- O vacancy in the near-interface region of SiO2 on polar-face 4H-SiC, 3.5 Å into the amorphous SiO2 from interface 1, the Si face, (0001), of 4H-SiC against SiO2, total charge 0, reaction: Si-Si + a free H atom → Si• + H-Si, or a bridge of H: LC-ωPBE + transition-state theory with a kT/h prefactor (remark: one path at one site in one model; the products have a lower arrangement; not checked against measurements) log10 of the backward rate constant in s⁻¹, including ZPE correction, at 125 °C -12.1, log10 of the backward rate constant in s⁻¹, including ZPE correction, at 400 °C -1.7
- silicon dangling bond with two Si neighbors and one O neighbor, near the interface between Si(001) and Al2O3, 0.6 Å into the Si from interface 1, the upper (001) face of Si against Al2O3, total charge 0, reaction: among the atoms of Si-H + HCl, a step that breaks Si-H and O-H and forms Si-Cl, Al-O and H-H: r2SCAN + transition-state theory with a kT/h prefactor (remark: one path at one site in one model; a more direct path may be much lower; the products have a lower arrangement; not checked against measurements) log10 of the backward rate constant in s⁻¹, including ZPE correction, at 125 °C 5.0, log10 of the backward rate constant in s⁻¹, including ZPE correction, at 400 °C 8.5
- N vacancy near the SiO2/polar-GaN interfaces, 0.7 Å into the GaN from interface 2, the N face, (000-1), of GaN against SiO2, total charge +1, reaction: among the atoms of the N vacancy + H2, a step that breaks Ga-H and Si-H and forms Ga-H and Si-H: r2SCAN + transition-state theory with a kT/h prefactor (remark: one path at one site in one model; a more direct path may be much lower; the products have a lower arrangement; not checked against measurements) log10 of the backward rate constant in s⁻¹, including ZPE correction, at 125 °C 7.3, log10 of the backward rate constant in s⁻¹, including ZPE correction, at 400 °C 9.8
- a Ga dangling bond (backed by three As) near the interface of HfO2 on GaAs(110), 1.0 Å into the GaAs from interface 2, the lower (110) face of GaAs against HfO2, total charge 0, reaction: Ga• + NH3 → Ga-NH2 + H: LC-ωPBE + transition-state theory with a kT/h prefactor (remark: one path at one site in one model; the released atom ends up bonded, not free; not checked against measurements) log10 of the backward rate constant in s⁻¹, including ZPE correction, at 125 °C -1.4, log10 of the backward rate constant in s⁻¹, including ZPE correction, at 400 °C 4.7